{"compound": "polar orthorhombic (Pca21) Hf0.5Zr0.5O2 with Ba on 6.25% of the cation sites and compensating vacancies on 3.12% of the O sites", "system": "clamped to the polar phase's (111) plane at 0% biaxial strain, in its own lowest orientation, one quasi-random Hf15Zr15Ba2O62 cell", "method": "HSE06 on r2SCAN+rVV10 geometries", "remark": "not checked against measurements", "theoretical band-gap energy (counting any defect levels) [eV]": 5.32}
{"compound": "amorphous HfO2 with 6.7 OH per nm²", "system": "N atom (in C6H19AlN3; bonded to 2 C and Al) of reacted Al(NMe2)3 (turned into C6H19AlN3 (with H from the slab, on Hf and O)), coverage 0.84 per nm²", "method": "PBEsol ΔSCF on r2SCAN+rVV10 geometries", "remark": "not checked against measurements; one small patch, and a learned potential made the glass; other products may be lower", "N 1s core-electron binding energy shift (ΔCEBE) from N bonded to 2 C and Al in an isolated Al(NMe2)3 molecule [eV]": -0.30}
{"compound": "InP", "space_group": "F-43m", "system": "Cu on In's site at the In core of the Lomer edge dislocation, Burgers vector 1/2⟨110⟩, line along ⟨110⟩, glide plane (001), core structure: 5/7 ring, one defect per 16.7 Å of line", "method": "HSE06 on r2SCAN geometries", "remark": "the same calculation in r2SCAN missed its lab check in Si; may be much too strong, as the cell's other dislocations add to the shear; includes the potential of a charged line, which depends on the cell; the crystal between the cell's cores is strongly sheared", "E_b to the dislocation (E_b > 0 attractive), E_F at midgap, q_core = +1, q_bulk = -2 [eV]": 1.19, "binding energy to the dislocation in charge state +1 (positive = attractive) [eV]": 2.41, "binding energy to the dislocation in charge state -2 (positive = attractive) [eV]": 0.02}
{"compound": "Ir(CH2CHCH2)(CO)3* → Ir(CH2CCH2)(CO)3* + H* on Ir(111) precovered with 3.1 CH2CHCH2/nm²", "system": "surface cell area 1.61 nm²", "method": "harmonic transition-state theory on r2SCAN+rVV10//rev-vdW-DF2", "remark": "the same calculation in rev-vdW-DF2 missed its lab check on clean surfaces' barriers; the barrier may be far too high, as the path may not begin at the reactant's lowest pose; may be too fast, as any rise to the separated fragments isn't counted", "log10 of the probability of reaction per impinging gas molecule at 300 °C, provided the layer does not block it": 0.0}
{"compound": "TaN(001)/a-HfO2/TaN(001) stack with 4.8 extra O atoms per nm²", "system": "Ta atom (bonded to 5 N at 2.17 to 2.27 Å and 1 Ta at 2.85 Å; 2.1 Å from the defect's centre; 4.5 Å into the electrode from the electrode's other outer plane) at an N vacancy (4.4 Å into the electrode from the electrode's outer plane) in a stack", "method": "LAK ΔSCF on r2SCAN geometries", "remark": "atoms' shifts narrowly missed their lab check; one small model of the interface; the stack has a lower, rebuilt form", "offset of the solid's Fermi-referenced Ta 4f binding energy from the vacuum-referenced Ta 4f ionization energy of gaseous TaF5 [eV]": -12.08, "Ta 4f BE shift vs. the mean BE inside the defect-free electrode [eV]": -0.30}
{"compound": "one Se atom on free-standing graphene with a divacancy whose 4 rim atoms are replaced by N", "system": "where it lands", "method": "HSE06-D3(BJ) on r2SCAN+rVV10 geometries", "remark": "the spin state depends on the k-mesh", "net spin magnetisation [Bohr magnetons]": 0.00}
{"compound": "ScAl7N8", "space_group": "Cm", "system": "Gd on Sc's site, an ordered alloy", "method": "DD-RSH-CAM", "emission FWHM at room temperature for electron capture in charge state +1 [eV]": 0.61}
{"compound": "Si diffusion along the Σ5 (001) twist grain boundary in bcc Mo", "method": "PBEsol", "remark": "the same calculation in r2SCAN missed its lab check", "diffusion barrier of the Si_MoV_Mo pair along [310] [eV]": 1.34, "diffusion barrier of the Si_MoV_Mo pair along [-130] [eV]": 1.34, "silicon interstitial or interstitialcy migration barrier in the [310] direction [eV]": 1.50, "silicon interstitial or interstitialcy migration barrier in the [-130] direction [eV]": 1.50}
{"compound": "GeO2/Ge(111) interface with a nearby oxygen vacancy", "system": "interface 1, depth 0.6 Å into a-GeO2, 2 germanium neighbors", "method": "TASK", "remark": "one site in one model; one charge is only metastable; not converged with the cell's size; the same calculation in HSE06 missed its lab check", "E_t − E_v (+2/+1), Ge [eV]": -0.64, "E_t − E_v (+2/0), Ge [eV]": -1.11}
{"compound": "amorphous In-Ga-Zn oxide (In:Ga:Zn = 10:1:1)", "system": "In atom (with a share of the trapped electrons; neighbours O at 2.09, 2.20, 2.31 and 2.32 Å; nearest metal In at 2.89 Å; 2.71 Å from the defect) at interstitial H (charge -1; as a hydroxyl; nearest metals Ga at 2.5 Å, In at 2.7 Å, In at 2.9 Å, In at 2.9 Å and In at 2.9 Å)", "method": "r2SCAN", "remark": "such values missed their lab check, which had only other elements; a learned potential made the glass; metals trap two of the electrons, and in HSE06 such forms are almost never as stable as charge +1", "QCC C_Q for In-115 [MHz]": -382, "quadrupolar asymmetry parameter η_Q": 0.19}
{"compound": "zinc blende GaN co-doped with 16.7% Mg and 8.33% Ta on the cation sites", "system": "relaxed lattice parameters and positions (zero stress), one Ga36Mg8Ta4N48 SQS, no configurational averaging", "method": "LDA", "remark": "not checked against measurements", "total energy difference with respect to the wurtzite phase [meV per formula unit]": 76.0}
{"compound": "H interstitial in amorphous In-Mg-O (In:Mg = 5:1)", "system": "realization no. 5 of the 145-atom cell", "method": "r2SCAN", "remark": "a learned potential made the glass; not checked against measurements; the RPA puts such levels lower in energy; the trap may ionise in a larger cell", "+1/-1 transition level depth below the conduction band edge, from the global-minimum site of each charge state [eV]": -1.13}